First-principles data

[LAK ΔSCF on r2SCAN geometries] monoclinic HfO2(010) between TiN(001) electrodes, Hf atom (bonded to 5 O at 1.95 to 2.41 Å and 1 N at 2.19 Å; 3.2 Å from the defect's centre; 2.3 Å into the monoclinic HfO2(010) from the electrode's outer plane) at an O vacancy (4.2 Å into the monoclinic HfO2(010) from the electrode's outer plane) in a stack (remark: atoms' shifts narrowly missed their lab check; one small model of the interface; the stack has a lower, rebuilt form; atoms move off their sites; a final state screened by an electron from the metal, up to 1 eV under the poorly screened one; the oxide's binding energies are probably too high): difference of the Hf 4f binding energy from that of gaseous HfF4 (the solid's counted from the Fermi level, and the gas's from the vacuum level) = -8.57 eV
[r2SCAN-D4//ωB97X-D3(BJ)] gaseous MoF2Cl2⁻, quartet, anion of: dichlorodifluoromolybdenum (remark: the doublet is spin-contaminated, so the true gap may differ much): electronic energy of the doublet relative to the quartet = 0.52 eV
[transition-state theory on PBEsol] a single Pd adatom on Pt(110) (remark: the same calculation in r2SCAN+rVV10 missed its lab check on barriers): rate per path of hopping in the easiest direction (25 °C) = 0.12 s⁻¹, rate per path of hopping in the easiest direction (100 °C) = 58 s⁻¹, rate per path of hopping in the easiest direction (250 °C) = 65000 s⁻¹, rate per path of hopping in the easiest direction (400 °C) = 3.2e+06 s⁻¹
[r2SCAN on HSE06 geometries] monoclinic zirconia (P21/c), Fe substituting for Zr, charge +1, spin 5/2, about C1 symmetry, nucleus: O with 1 Fe at 1.80 Å and 2 Zr at 2.17 to 2.21 Å, 1.8 Å from the atom with the most spin (remark: in a test radical the isotropic part was over 25% off the all-electron value): isotropic ¹⁷O hyperfine coupling a = -7.81 MHz, axial ¹⁷O hyperfine coupling b (A∥ = a + 2b) = -4.30 MHz